| Compound | Symmetry | System | Method | Remark | Result |
|---|---|---|---|---|---|
| SnSSe(Se-Sn-S)/HfSe2 on sliding AbC AcB → AbC BaC, SnSSe on top and its atoms listed from the bottom | - | sites lettered from the bottom, anions in capitals, strained to a common lattice | DFT (LDA) | not checked against measurements | a-axis lattice constant 3.685 Å; shift in the vacuum electrostatic potential step, Δ(V_above − V_below) -148.8 mV; half the magnitude of the change in 2D out-of-plane polarization on switching 0.659 pC/m; sliding barrier out of AbC AcB stacking 27.95 meV per unit cell; energy barrier per unit area for interlayer sliding away from AbC AcB stacking 2.377 meV/Å^2; sliding barrier out of AbC BaC stacking 5.24 meV per unit cell |
| Hf interstitial in a-Ti38B25N37 | - | relaxed from the largest voids, mean over sites | DFT (r2SCAN) | a learned potential made the glass | Bader charge of Hf at its equilibrium site 2.03 e; Bader volume of Hf at its equilibrium site 11.7 Å³; local magnetic moment of Hf in the relaxed position 0 Bohr magnetons; shortest Hf–X distance (X = any atom), relaxed geometry 2.09 Å |
| a-Al2O3/ML-MoS2 | - | added F atom (bonded to 2 Al at 1.77 to 2.04 Å with an angle of 126°; 2.0 Å into the amorphous Al2O3 from the interface) at an O dangling bond (backed by two Al) with F in place of the O (charge 0; 2.0 Å into the amorphous Al2O3 from the interface) in a stack | HSE06 on HSE06+D3(BJ) geometries | one small model of the interface | F IAO charge (ground state) -0.52 e |
| amorphous 2:3:1 indium-gallium-zinc oxide | - | O atom (bonded to 2 In and 1 Ga; 3.91 Å from the defect) at an O vacancy holding two H (charge +2; as one H on metal and a hydroxyl; the missing O was bonded to 2 In and 2 Ga; nearest metals Ga at 1.9 Å, Ga at 2.4 Å, In at 2.5 Å, In at 3.0 Å and In at 3.4 Å) | LAK on r2SCAN geometries | such values missed their lab check; a learned potential made the glass | oxygen-17 quadrupolar coupling C_Q 4.02 MHz |
| rearranged form of bare C54-TiSi2(001), after adsorbing 7.7 N per nm² | - | reaction N(g) → N(surface), 1.57 nm² cell | r2SCAN+rVV10 | not checked against measurements; a rebuilt layer, which a real surface needn't reach | avg. reaction energy, zero to current coverage -6.45 eV |
| I-modified (100) Si (2×1 reconstruction, starting termination of one H per dimer atom, 0.8 I-for-H substitutions per nm²) | - | recoil ejection of SiI from the surface, kick along the outward normal to the group SiI as a whole, which has 3 Si-Si bonds to the surface and whose Si lies 2.29 Å below the highest atom, 1.18 nm² cell at 0 K, one trajectory after a recoil of 33.0 eV | r2SCAN molecular dynamics | - | magnetic moment summed over the atomic spheres of the SiI at 60.8 fs 0.00 Bohr magnetons; magnetic moment summed over the atomic spheres of the SiI at 70.02 fs 0.00 Bohr magnetons; magnetic moment summed over the atomic spheres of the SiI at 79.38 fs 0.06 Bohr magnetons |
| zincblende zinc monoselenide | - | Cl_Se–V_Zn center, charge -1, atom: Zn with 3 Se at 2.43 to 2.44 Å and 1 Cl at 2.48 Å, 2.5 Å from the defect | HSE06 ΔSCF on r2SCAN geometries | such values missed their lab check, which had only other elements | Zn 2p core-level shift (CLS) referenced to the ideal bulk crystal 0.08 eV |
| gas-phase oxidative addition Ir(EtCp)(CO) + Si2H6 → Ir(EtCp)(SiH3)2(CO) | - | - | ωB97X-D3(BJ) | - | entropy of reaction at 298 K and 1 bar -196.1 J/(mol K); zero-point vibrational energy contribution to the heat of reaction 13.0 kJ mol⁻¹ |
| hydroxylated (001) surface of anatase TiO2 with 4.7 terminal OH groups per nm² | - | C atom (in C12H21O2Ti; bonded to 3 C and Ti; one of 5 alike) of the adsorbed product of the step O-H* + Ti(C5Me5)(OMe)3 → O-Ti(C5Me5)(OMe)2* + MeOH, coverage 0.78 per nm² | r2SCAN ΔSCF on r2SCAN+rVV10 geometries | not checked against measurements; the real surface's full reconstruction is left out; the product may have lower forms | core-level C 1s binding-energy shift (relative to C bonded to 3 C and Ti in gaseous Ti(C5Me5)(OMe)3) 0.21 eV; initial-state part of the C 1s shift (relative to C bonded to 3 C and Ti in gaseous Ti(C5Me5)(OMe)3) 1.05 eV; final-state (screening) part of the C 1s shift (relative to C bonded to 3 C and Ti in gaseous Ti(C5Me5)(OMe)3) -0.84 eV |
| wurtzite aluminium nitride | P63mc | O_N–Sc_Al center, charge 0, spin 1/2, about C1 symmetry | DD-PBE0 on HSE06 geometries | - | total spin-up minus spin-down population of the Al atoms 0.34 electrons; total spin-up minus spin-down population of the N atoms 0.22 electrons; total spin-up minus spin-down population of the O atoms 0.07 electrons; total spin-up minus spin-down population of the Sc atoms 0.37 electrons |
| wurtzite beryllium monoxide | P63mc | B_Be–V_Be center, in its lowest form at each charge | DD-r2SCAN | not checked against measurements | P_min (q = +1, EF at VBM), lowest principal value of the elastic dipole tensor Pij (P > 0 for expansion) -3.7 eV; median eigenvalue of Pij for q = +1 and EF = Ev (positive = lattice expansion) 0.3 eV; largest principal value of the elastic dipole tensor in charge state +1 with the Fermi level at the VBM (positive for lattice expansion) 5.7 eV |
| acetylacetone (enol) adsorbed on chlorinated α-Al2O3(0001), with 5.1 terminal Cl and 5.1 bridging OH per nm² | - | coverage 0.73 per nm², intact | r2SCAN+rVV10 | - | d_min(O_ads-Al_surf) 1.91 Å; shortest O-H···O hydrogen bond length, from surface H to acceptor O 1.85 Å; largest Δd(C-O) on adsorption 0.043 Å; largest Δd(O-H) on adsorption -0.039 Å; largest change in d(C–C) from the free to the adsorbed molecule -0.029 Å |
| the reaction HCN* → CN* + H* on Al-terminated NiAl(100) | - | - | optB88-vdW//rev-vdW-DF2 | the same calculation in rev-vdW-DF2 missed its lab check | ETS − EIS, with the adsorbed reactant as initial state 1.26 eV; ETS relative to the gas-phase reactant -1.26 eV |
| gas-phase oxidative addition NbHCp2 + HI → NbH2Cp2I | - | - | PBE0-D3(BJ)//ωB97X-D3(BJ) | the same calculation in ωB97M-V missed its lab check on transition metals' reaction enthalpies | enthalpy of reaction at 298 K -186.0 kJ mol⁻¹ |
| amorphous Ga-Zn oxide (Ga:Zn = 1:1) | - | Ga atom (neighbours O at 1.84, 1.85, 1.89 and 1.94 Å; nearest metal Zn at 3.00 Å; 4.5 Å from the defect) at an O vacancy holding one H (charge 0; as H on metal; the missing O was bonded to 1 Ga and 3 Zn; nearest metals Zn at 1.9 Å, Zn at 2.1 Å, Ga at 2.1 Å, Zn at 3.0 Å and Ga at 3.3 Å) | DFT (r2SCAN) | a learned potential made the glass; the structure isn't a minimum in HSE06; it may ionize in a larger cell; this form is never the stable one in HSE06 | atomic s spin population ρs in the PAW sphere 0.008 electrons; p-projected spin density integrated over the atomic PAW sphere 0.001 electrons; nd↑ − nd↓ in the atom's PAW sphere 0.000 electrons |
| zirconium(IV) carbide | Fm-3m | Ni hopping between interstitial positions | PBEsol on r2SCAN geometries | not checked against measurements | migration barrier in all three dimensions 1.04 eV; dissolution energy of Ni at the rate-limiting saddle point (reference: bulk nickel) 5.37 eV |